[HSE06] monoclinic GeTiO4 (C2, #5), on the lattice of GeSiO4: calculated bandgap energy = 5.70 eV
[rVV10] triclinic C18H4I4N4S4 (P-1, #2): harmonic mean of the directional hole effective masses = 2.893 m_e
[PET-OMAD-S (machine-learned potential)] hexagonal Ba2Cu2PAs (P-6m2, #187), +3% biaxial strain in the (10-10) plane, other dimensions held: E_strain = 16.85 meV per atom, avg. in-plane stress (+ = tension) = 3.559 GPa
[MACE-MPA-0 (machine-learned potential)] monoclinic Ba4RuAu (C2/m, #12): volume per atom = 45.9 Å³ per atom
[SevenNet-0+D3(BJ) (machine-learned potential)] tetragonal Rb2KNbO4 (I-42m, #121) (remark: without LO-TO splitting): ω_max(Γ) = 788 cm^-1
[r2SCAN] tetragonal SnZrO3 (P4mm, #99), +0.5% uniaxial strain along [110]: electron effective mass = 0.34 m_e
[PET-OMat-S (machine-learned potential)] monoclinic Ca2Si3O8 (C2/m, #12), +0.5% biaxial strain in the (001) plane: volume per atom = 10.8 Å³ per atom
[GAM] rhombohedral Hf2Mn3Ru (R-3m, #166): total magnetic moment per atom = 0.89 μB per atom
[MS1] monoclinic Hf3SSe3Te2 (Cm, #8), -1.5% uniaxial strain along [010]: electronic density of states near the Fermi level (within about 0.2 eV) = 0.099 states/eV per atom
[rVV10] triclinic C16H22Br6F2N2Pb (P-1, #2): volume per atom = 12.3 Å³ per atom
[HSE06] orthorhombic TaCuAl (Imma, #74): B0 = 176 GPa
[HSE06] hexagonal Ni3Sb (P63/mmc, #194): electronic density of states near the Fermi level (within about 0.2 eV) = 0.472 states/eV per atom
[r2SCAN] tetragonal NbGe2 (I4/mmm, #139): volume per atom = 16.3 Å³ per atom
[MACE-MPA-0 (machine-learned potential)] tetragonal CrPt4Au3 (I4/mmm, #139): lowest zone-centre optic mode frequency (negative when imaginary) = 63.23 cm^-1
[TASK] orthorhombic ErSeBr (Pmmn, #59) (remark: not the ground state): total magnetic moment per atom = 1.00 μB per atom
[r2SCAN] orthorhombic InGa3AsSb3 (Pmm2, #25): mass per unit volume = 5.509 g/cm^3, mean NN distance = 2.626 Å, length of lattice vector a = 4.330 Å, b-axis length = 4.331 Å, unit cell dimension c = 12.28 Å, average distance from the Ga site to its 4 nearest neighbors = 2.614 Å
[r2SCAN] monoclinic TaWS5 (C2/c, #15): volume per atom = 21.5 Å³ per atom
[LDA] tetragonal Pb2Sn2STe3 (P4mm, #99) (remark: doubtful: it includes the strain energy of another functional's geometry): ΔHf = -0.29 eV/atom
[r2SCAN] tetragonal Sr2Ni3ZnGe4 (P-4m2, #115): mass per unit volume = 6.608 g/cm^3, mean NN distance = 2.599 Å, length of lattice vector a = 4.226 Å, unit cell dimension c = 9.949 Å, average distance from the Ni site to its first coordination shell = 2.447 Å
[r2SCAN] Ba2LaRuO6 (R-3), -1.6% uniaxial strain along [1-100]: total magnetic moment per atom = 0.30 μB per atom
[r2SCAN] monoclinic Mg2PbZnTe4 (Pm, #6), on the lattice of Mg2HgZnTe4: calculated bandgap energy = 0.65 eV
[r2SCAN] orthorhombic YLuNi2In4 (Amm2, #38): volume per atom = 20.2 Å³ per atom
[PBEsol] monoclinic HfO2, -0.75% biaxial strain in the (001) plane: E_strain = 1.893 meV per atom, avg. in-plane stress (+ = tension) = -3.356 GPa
[PBEsol] rhombohedral MnPtTe (R3m, #160), -1% uniaxial strain along [1-100]: calculated bandgap energy = 0.00 eV
[optPBE-vdW] cubic Laves phase UMn2 (remark: doubtful: it includes the strain energy of another functional's geometry): ΔHf = -0.05 eV/atom
[HSE06] hexagonal Ta4V3 (P6/mmm, #191): ΔHf = -0.08 eV/atom
[MACE-MPA-0 (machine-learned potential)] orthorhombic Rb2CsNbO4 (Aem2, #39): ΔHf = -2.24 eV/atom
[LDA] trigonal Mn2Ga2Si (P-3m1, #164), -1% biaxial strain in the (0001) plane: E_strain = 3.679 meV per atom, avg. in-plane stress (+ = tension) = -3.953 GPa
[r2SCAN] triclinic La4Y3AlO12 (P-1, #2): volume per atom = 14.3 Å³ per atom
[HSE06] CoPdAs (P4/nmm) (remark: doubtful: it includes the strain energy of another functional's geometry): ΔHf = -0.28 eV/atom
[r2SCAN] monoclinic ZnTlGaSe2Te2 (C2, #5) (remark: without LO-TO splitting): ω_max(Γ) = 242 cm^-1
[r2SCAN] tetragonal Y2InGa2Sb5 (I4mm, #107): volume per atom = 27.6 Å³ per atom